First-principles data

* Mg3MnPd4 (P4/mmm): r2SCAN meta-GGA quadrupole coupling size (Pd) 57.0 MHz, highest NQR line (Pd) 16.1 MHz